Calculated properties

a learned potential gives BaSi₃ (P6₃/mmc) a height above the crystal of the lowest other structure that a search finds, as a learned potential alone relaxes both of 5 meV per atom. a learned potential predicts that Na₂BaZn (Fm3̄m) has a height above the crystal of the lowest other structure that a search finds, as a learned potential alone relaxes both of -161 meV per atom.